Simulation summary

compound, space group, functional, result
tetragonal PdRb4SbCl12, P4/mmm, r²SCAN+rVV10, Bader partial charge averaged over Rb sites 0.88 e; Bader partial charge averaged over Pd sites 1.02 e; Bader partial charge averaged over Sb sites 1.99 e; Bader partial charge averaged over Cl sites -0.54 e
Zn2SnTe4, P-42m, r²SCAN+rVV10, Bader partial charge averaged over Zn sites 0.56 e; Bader partial charge averaged over Sn sites 0.80 e; Bader partial charge averaged over Te sites -0.48 e
tetragonal La-Sc-Mg compound LaScMg6, P4/mmm, DFT (r2SCAN), Bader partial charge averaged over La sites 0.68 e; Bader partial charge averaged over Sc sites 0.61 e; Bader partial charge averaged over Mg sites -0.21 e
ZrNi6In, P4/mmm, DFT (r2SCAN), Bader partial charge averaged over Zr sites 1.57 e; Bader partial charge averaged over Ni sites -0.35 e; Bader partial charge averaged over In sites 0.54 e
tetragonal yttrium rhodium iridium germanide Y2Rh3IrGe4, P-4m2, DFT (r2SCAN), Bader partial charge averaged over Y sites 1.78 e; Bader partial charge averaged over Rh sites -0.67 e; Bader partial charge averaged over Ir sites -1.05 e; Bader partial charge averaged over Ge sites -0.12 e
tetragonal Pd-Cu-Au compound PdCu5Au4, P4/mmm, DFT (r2SCAN), Bader partial charge averaged over Pd sites -0.29 e; Bader partial charge averaged over Cu sites 0.34 e; Bader partial charge averaged over Au sites -0.35 e
trigonal lithium silver cerium chloride LiAgCeCl6, P-31c, r²SCAN+rVV10, Bader partial charge averaged over Li sites 0.91 e; Bader partial charge averaged over Ag sites 0.71 e; Bader partial charge averaged over Ce sites 2.20 e; Bader partial charge averaged over Cl sites -0.64 e
monoclinic Sr-Au-Bi compound Sr4Au2Bi5, P2/m, r²SCAN+rVV10, Bader partial charge averaged over Sr sites 1.37 e; Bader partial charge averaged over Au sites -0.91 e; Bader partial charge averaged over Bi sites -0.73 e
monoclinic Sc6GeAs2Se3, C2/m, DFT (r2SCAN), Bader partial charge averaged over Sc sites 1.64 e; Bader partial charge averaged over Ge sites -1.92 e; Bader partial charge averaged over As sites -1.80 e; Bader partial charge averaged over Se sites -1.44 e
tetragonal Mg-In-Bi compound Mg12In3Bi, P4/mmm, DFT (r2SCAN), Bader partial charge averaged over Mg sites 1.10 e; Bader partial charge averaged over In sites -3.52 e; Bader partial charge averaged over Bi sites -2.65 e
rhombohedral thallium niobium fluoride TlNbF6, R-3, DFT (r2SCAN), Bader partial charge averaged over Tl sites 0.95 e; Bader partial charge averaged over Nb sites 3.16 e; Bader partial charge averaged over F sites -0.69 e
orthorhombic Y-Pd-Ag compound YPdAg2, Cmcm, DFT (r2SCAN), Bader partial charge averaged over Y sites 1.77 e; Bader partial charge averaged over Pd sites -0.80 e; Bader partial charge averaged over Ag sites -0.49 e
monoclinic dysprosium rhodium carbide Dy8Rh5C12, C2/m, DFT (r2SCAN), Bader partial charge averaged over Dy sites 1.76 e; Bader partial charge averaged over Rh sites -0.58 e; Bader partial charge averaged over C sites -0.93 e
tetragonal tin(IV) oxide, I4/m, DFT (r2SCAN), Bader partial charge averaged over Sn sites 2.58 e; Bader partial charge averaged over O sites -1.29 e
AuCH5SBr3, P1, r²SCAN+rVV10, Bader partial charge averaged over Au sites 0.39 e; Bader partial charge averaged over C sites -0.17 e; Bader partial charge averaged over H sites 0.12 e; Bader partial charge averaged over S sites 0.32 e; Bader partial charge averaged over Br sites -0.38 e
Sc4RuAl, F-43m, DFT (r2SCAN), Bader partial charge averaged over Sc sites 1.18 e; Bader partial charge averaged over Ru sites -2.88 e; Bader partial charge averaged over Al sites -1.71 e